Task: estimate the r2SCAN+rVV10 result for HfI4 on am-SiO2 with a surface OH concentration of 4.1×10¹⁴ cm⁻² (molecularly adsorbed at 0.69 per nm²) (remark: one small patch, and a learned potential made the glass; the surface is metastable, as it has a lower form).
Answer: Bader charge on the adsorbate (net, positive for electron loss) -0.02 e and E_vac(after adsorption) − E_vac(before adsorption) 0.91 eV

Task: estimate the rev-vdW-DF2 result for SiHF adsorbed on the Mo(111) surface (remark: some starts fell apart, so it may be short-lived).
Answer: Bader charge on the adsorbate (net) -0.73 e, change in work function due to adsorption of one adsorbate per 1.2 nm² 0.19 eV and maximum harmonic vibrational wavenumber of the adsorbate 1315 cm⁻¹

Q: What does rev-vdW-DF2 give for CCHCHCCHC(C)O adsorbed on the Rh(211) surface?
A: The Bader charge on the adsorbate (net) is -1.20 e, the change in work function due to adsorption of one adsorbate per 1.07 nm² is -0.32 eV and the maximum harmonic vibrational wavenumber of the adsorbate is 3026 cm⁻¹.

Q: What does r2SCAN+rVV10 give for atomic Cl adsorbed on fluorinated anatase TiO2(101), with 5.2 terminal F and 5.2 bridging F per nm² (coverage 0.86 per nm²)?
A: The Bader charge on the adsorbate (net, positive for electron loss) is 0.01 e, the E_vac(after adsorption) − E_vac(before adsorption) is 0.02 eV and the magnitude of the net Hirshfeld spin moment on the adsorbate is 0.96 μB.

Task: estimate the r2SCAN+rVV10 result for GaN(0001) with OH on three of every four top Ga atoms and H2O on the fourth, with adsorbed TiCl4 (molecularly adsorbed at 0.95 per nm²) (remark: partly dissociated, with a bond stretched by over 18%; the slab has an unscreened polarization field; the surface is metastable, as it has a lower form; a bond of the surface opens).
Answer: Bader charge on the adsorbate (net, positive for electron loss) -0.34 e and E_vac(after adsorption) − E_vac(before adsorption) 0.94 eV

Task: estimate the rev-vdW-DF2 result for AlCpCl adsorbed on Al/Co-terminated CoAl(110).
Answer: Bader charge on the adsorbate (net) -0.38 e, change in work function due to adsorption of one adsorbate per 0.91 nm² -0.19 eV and maximum harmonic vibrational wavenumber of the adsorbate 3046 cm⁻¹

Q: What does rev-vdW-DF2 give for cyclo[C(CH3)CH2CH2CHCH] adsorbed on Si-terminated HfSi(210) (axes b < c < a)?
A: The Bader charge on the adsorbate (net) is -0.58 e, the change in work function due to adsorption of one adsorbate per 1.07 nm² is -0.76 eV and the maximum harmonic vibrational wavenumber of the adsorbate is 3027 cm⁻¹.

Task: estimate the rev-vdW-DF2 result for BCl2 adsorbed on Ru(0001) precovered with 23.6 B per nm² (1.02 nm² cell) (remark: the layer has a lower arrangement that the search missed; the search may have missed a lower arrangement of the layer).
Answer: Bader charge on the adsorbate (net) -0.05 e, work function shift upon adsorption 0.33 eV and maximum harmonic vibrational wavenumber of the adsorbate 841 cm⁻¹

Task: estimate the r2SCAN+rVV10 result for SO2 on the bare (010) surface of orthorhombic NiSi (Pnma, b the shortest lattice parameter) (molecularly adsorbed at 0.89 per nm²) (remark: the thin slab distorts; the surface is metastable, as it has a lower form).
Answer: Bader charge on the adsorbate (net, positive for electron loss) -1.55 e and Δφ upon adsorption 0.09 eV

Task: estimate the rev-vdW-DF2 result for SiHCl(ads) on TiSi2(021) (C49 structure, Si termination, a < c < b).
Answer: Bader charge on the adsorbate (net) -0.05 e, change in work function due to adsorption of one adsorbate per 1.36 nm² 0.04 eV and maximum harmonic vibrational wavenumber of the adsorbate 2115 cm⁻¹

Q: What does r2SCAN+rVV10 give for N2O adsorbed on bare wurtzite ZnO(10-10) (coverage 0.75 per nm², intact)?
A: The Bader charge on the adsorbate (net, positive for electron loss) is 0.02 e and the E_vac(after adsorption) − E_vac(before adsorption) is -0.32 eV.

Task: estimate the r2SCAN+rVV10 result for TiBr4 adsorbed on Si(100)-(2×1), with one Cl on each dimer atom (coverage 0.85 per nm², intact).
Answer: Bader charge on the adsorbate (net, positive for electron loss) 0.01 e and E_vac(after adsorption) − E_vac(before adsorption) 0.05 eV